DFT results

[r2SCAN+rVV10] α-cristobalite SiO2(101) with 4.9 single silanols per nm², etch step (*NH)SiF2(CH3) + H2O(g) → *NH2 + SiF2(CH3)(OH)(g) (H2O breaking the last Si-N back bond), 1.63 nm² cell (remark: this method missed its lab check on barriers): activation barrier (from the adsorbed state) = 1.18 eV, transition-state energy (relative to the separated reactants) = 0.52 eV, reverse barrier (from the adsorbed products) = 1.20 eV